First-principles data

According to r2SCAN meta-GGA, C on Si's site with added H near the interface of nitrided SiO2 on the polar faces of 4H-SiC (5.8 Å into the 4H-SiC from interface 1, the Si face, (0001), of 4H-SiC against nitrided SiO2) (remark: one site in one model; not checked against measurements) has an energy to release H into an interstitial site 4.9 Å into 4H-SiC, Fermi level at the 4H-SiC valence-band maximum of 1.95 eV, a binding energy (positive if bound) relative to interstitial H 4.9 Å into the 4H-SiC, Fermi level at mid-gap of 4H-SiC of 2.17 eV and an energy gained by moving H from an interstitial site 4.9 Å into 4H-SiC to the bound site, E_F at the conduction-band edge of 4H-SiC of 1.31 eV.